ZB gallium arsenide, Y_Ga, defect charge of 0; r2SCAN; average Bader charge of 4 As atoms 2.7 Å from the defect center -0.95 e; average Bader charge of 11 Ga atoms 4.1 Å from the defect center 0.67 e; average Bader charge of 4 As atoms 4.7 Å from the defect center -0.67 e